Calculated properties

According to r2SCAN+rVV10, Pb2HgO2I2 (C2/m, No. 12) has an electron band mass of 0.48 m0.